First-principles data

bare Mo(110) slab, one impact of a neutral 25 eV Ne atom, incident along the normal, on a line that passes 0.87 Å from Mo at the top and 0.84 Å from Mo 2.1 Å below the top, slab at 0 K, depths below the host's highest atom, negative above it by r2SCAN molecular dynamics (remark: one trajectory, not a mean) => projectile KE after 0.8 fs 25.03 eV, projectile KE after 5 fs 24.97 eV, projectile KE after 9.3 fs 24.61 eV, projectile KE after 13.5 fs 22.41 eV, projectile KE after 19.6 fs 7.20 eV, projectile KE after 27 fs 11.01 eV
clean Si0.5Ge0.5(100)-p(2×2) surface with buckled dimers, one impact of a neutral 50 eV Ar atom, incident at 75° from the normal, on a line that passes 1.37 Å from Ge 1.4 Å below the top and 1.78 Å from Si 0.9 Å below the top, slab at 0 K, depths below the host's highest atom, negative above it by r2SCAN molecular dynamics (remark: one trajectory, not a mean) => projectile KE after 25.9 fs 50.07 eV, projectile KE after 30.1 fs 50.11 eV, projectile KE after 72 fs 49.83 eV, projectile KE after 99.5 fs 43.89 eV, projectile KE after 111 fs 46.71 eV, projectile KE after 158.6 fs 45.90 eV